{"compound": "BaLaRu2Ge2", "space_group": "P4mm", "method": "SOGGA", "near-Fermi-level density of states (DOS, window half-width ≈ 0.4 eV) [states/eV per atom]": 0.671}
{"compound": "Ti2Ni", "space_group": "Fd-3m", "system": "Ge substituting for Ni, 1 in 8", "method": "GGA-PBEsol", "near-Fermi-level density of states (DOS, window half-width ≈ 0.4 eV) [states/eV per atom]": 1.355}
{"compound": "Sr2Ga2Ge", "space_group": "C2/m, monoclinic", "system": "neutral Sr self-interstitial (Sr(i)), calculated in a cell of 30 atoms", "method": "GGA-PBEsol", "near-Fermi-level density of states (DOS, window half-width ≈ 0.4 eV) [states/eV per atom]": 0.384}
{"compound": "MnWFeB2", "space_group": "Cmmm, orthorhombic", "method": "GGA-PBEsol", "near-Fermi-level density of states (DOS, window half-width ≈ 0.4 eV) [states/eV per atom]": 0.786, "DOS spin polarization near E_F [%]": -24.48, "maximum site-projected spin moment [Bohr magnetons]": 1.345, "mixing enthalpy with respect to P4/mbm Mn2FeB2 and P4/mbm W2FeB2 [meV/atom]": 23.02}
{"compound": "Ni5AuCu2In4", "space_group": "P3m1", "system": "Co substituting for Cu (next to 3 Au, 5 In and 6 Ni), 1 in 6", "method": "r²SCAN", "near-Fermi-level density of states (DOS, window half-width ≈ 0.4 eV) [states/eV per atom]": 0.520, "DOS spin polarization near E_F [%]": -8.55, "maximum site-projected spin moment [Bohr magnetons]": 1.858}
{"compound": "TiTa5Al2C4", "space_group": "P-3m1", "system": "Si substituting for C (next to 3 Ta and 3 Ti), 25% Si", "method": "GGA-PBEsol", "near-Fermi-level density of states (DOS, window half-width ≈ 0.4 eV) [states/eV per atom]": 0.381}
{"compound": "Ru7Rh5", "space_group": "P-6m2, hexagonal", "system": "substitutional Au on the Rh site (Au(Rh)) (next to 9 Rh and 3 Ru), 20% Au doping", "method": "PBEsol+SOC", "near-Fermi-level density of states (DOS, window half-width ≈ 0.4 eV) [states/eV per atom]": 1.014}
{"compound": "Mg3Y3Au2Al", "space_group": "P-62m, hexagonal", "method": "WC", "near-Fermi-level density of states (DOS, window half-width ≈ 0.4 eV) [states/eV per atom]": 0.655}
{"compound": "PdNi5PtGe4", "space_group": "P3m1, trigonal", "system": "neutral vacant Ni site (Va(Ni)) (next to 6 Ge, 4 Ni and 1 Pt), calculated in a cell of 33 atoms", "method": "r2SCAN+rVV10", "near-Fermi-level density of states (DOS, window half-width ≈ 0.4 eV) [states/eV per atom]": 0.495}
{"compound": "hP12-tungsten diboride", "space_group": "P6_3/mmc, hexagonal", "method": "SOGGA", "near-Fermi-level density of states (DOS, window half-width ≈ 0.4 eV) [states/eV per atom]": 0.262}
{"compound": "Ta2V3Co", "space_group": "R-3m", "system": "neutral N interstitial, 24-atom cell", "method": "LAK", "near-Fermi-level density of states (DOS, window half-width ≈ 0.4 eV) [states/eV per atom]": 0.903}
{"compound": "Ti8C4O3", "space_group": "C2/m", "system": "Si substituting for C (site 3 of 3), 1 in 8", "method": "HSE", "near-Fermi-level density of states (DOS, window half-width ≈ 0.4 eV) [states/eV per atom]": 0.311}